Calculated properties

* orthorhombic La$_{3}$Rh$_{2}$Au$_{2}$Ge$_{4}$ (Immm, #71): r²SCAN EFG tensor eigenvalue V$_{zz}$ for Au 36.1 ×10²¹ V/m², EFG asymmetry parameter η at the Au site 0.15, magnitude of e²qQ/h at the Au site 478 MHz, highest nuclear quadrupole resonance frequency of gold 240 MHz
* LaMgIrIn3 (Pmma): r²SCAN EFG tensor eigenvalue V$_{zz}$ for La -7.78 ×10²¹ V/m²
* HgTl2Te (R-3m): r²SCAN+rVV10 EFG tensor eigenvalue V$_{zz}$ for Hg 6.81 ×10²¹ V/m², EFG asymmetry parameter η at the Hg site 0.02, magnitude of e²qQ/h at the Hg site 63.7 MHz, highest nuclear quadrupole resonance frequency of mercury 31.9 MHz
* Ti2CoAl (I4/mmm): r²SCAN EFG tensor eigenvalue V$_{zz}$ for Co 0.87 ×10²¹ V/m², magnitude of e²qQ/h at the Co site 8.88 MHz, highest nuclear quadrupole resonance frequency of cobalt 1.90 MHz, EFG tensor eigenvalue V$_{zz}$ for Al -0.04 ×10²¹ V/m², EFG asymmetry parameter η at the Al site 0.19